Simulation summary

With PBEsol, we obtain for monoclinic PtNi3GeSi3 in Pm (under an applied pressure of 2 GPa) a density of electronic states g(E) within roughly 0.2 eV on either side of the Fermi level of 0.295 states/eV per atom.